{"formula": "amorphous Al2O3 with 7.2 OH per 100 Å² of surface", "case": "reaction OH* + FC6H4NH2 → C6H5FN* + H2O, A = 1.11 nm², P = 10 Pa", "xc": "transition-state theory on r²SCAN+rVV10", "remark": "this method missed its lab check on sticking probabilities; one patch of a glass that a learned potential made; the slab has a lower form", "log10 of the net rate per site in s⁻¹ at 150 °C, for this reaction in the absence of competing ones": -4.7, "log10 of the net rate per site in s⁻¹ at 250 °C, for this reaction in the absence of competing ones": -2.8, "log10 of the net rate per site in s⁻¹ at 350 °C, for this reaction in the absence of competing ones": -2.7, "log10 of the net rate per site in s⁻¹ at 450 °C, for this reaction in the absence of competing ones": -2.5}